Simulation summary

β-Si3N4, Sr(Si) / DD-RSH-CAM (remark: this charge state isn't settled) / nearest-neighbour Sr–N distance, charge state -2: 2.33 Å / Δr(Sr) from the lattice site, q = -2: 2.23 Å